DFT results

compound & case & method & remark & log10 of the net rate per site in s⁻¹, ignoring competing reactions (150 °C) & log10 of the net rate per site in s⁻¹, ignoring competing reactions (250 °C) & log10 of the net rate per site in s⁻¹, ignoring competing reactions (350 °C) \\
\hline
bare Mo(110) surface & reaction Mo(CO)6 → Mo(CO)5* + CO* at a full inhibitor layer of hexanethiol (bound by HexSH → C6H13S* + ½ H2; 5.9 per nm²), supercell area 1.54 nm², p$_{gas}$ = 10 Pa & transition-state theory on r2SCAN+rVV10 & not checked against measurements; a structure isn't fully relaxed; from a constrained structure, not a true saddle; the final products' energy is unknown; the inhibitors move aside, over an unknown barrier; the top may be a constrained point on the way into the layer; with estimated vibrations & -56.1 & -45.5 & -38.2 \\